r2SCAN+D3(BJ) gives AlGaS2 (space group No. 187) a mean electron effective mass of 0.69 electron masses. GGA-PBEsol predicts that Zn3Hg2MgTe6 (space group No. 156) (-3.6% uniaxial strain along [0001]) has a volume of 30.5 Å³ per atom.